Simulation summary

| Formula | Space group | Method | Result |
|---|---|---|---|
| Cu₂Ga₉Sr₃ | Immm, orthorhombic | r2SCAN | mean Bader atomic volume of strontium 18.0 Å³; mean Bader atomic volume of copper 17.2 Å³; mean Bader atomic volume of gallium 20.9 Å³ |
| GeNi₂ | Pmmn, orthorhombic | r2SCAN | volume-normalized absorption cross section of a small nanosphere in water (400–700 nm) 19 μm²/μm³; volume-normalized absorption cross section of a small nanosphere in water (700–1350 nm) 4.6 μm²/μm³ |
| ClH₂O₂Pu | P2₁/m, monoclinic | r2SCAN | heat of formation -2.1 eV atom⁻¹ |
| MnPtRhTa | Pmmm, orthorhombic | r2SCAN | net magnetic moment μ 0.7 μB per atom |